Calculated properties

| Formula | Symmetry | Case | Theory | Total magnetic moment per atom [μB per atom] | experiment |
|---|---|---|---|---|---|
| ZrTiVS6 | No. 8 | cell parameters taken from ZrTiSnS6 | HSE06+D3(BJ) | 0.11 | - |
| RuCoAl | Cmcm | +1.6% biaxial strain in the (001) plane, other dimensions held | HSE | 0.96 | - |
| Fe8CoNi3 | No. 12 | - | HSE12s | 2.59 | - |
| Y6CrIn2N3 | C2/m | - | GGA-PBEsol | 0.36 | - |
| Na2MoBr6 | R-3 | -4.5% uniaxial strain along [11-20], other dimensions held | rVV10 | 0.22 | - |
| HfV3S3Se5 | No. 156 | - | HISS | 0.29 | - |
| LiFeF4 | No. 82 | - | PBEsol+SOC | 0.83 | - |
| SrRuTeO6 | No. 149 | pressure: 10 GPa | vdW-DF2 | 0.22 | - |
| EuNiZnAl2 | No. 107 | - | HSE | 1.43 | - |
| FePd3 | No. 166 | - | vdW-DF-cx | 1.05 | FePd3 (Cu3Au type, Pm-3m): saturation moment per atom = 1.06 μB (300 K) |
| ScCuCoGa | No. 216 | cell parameters taken from ScIrCoGa | LAK | 0.42 | - |
| Sc3VO4Br4 | Fmm2 | at 6 GPa | r2SCAN+D3(BJ) | 0.17 | - |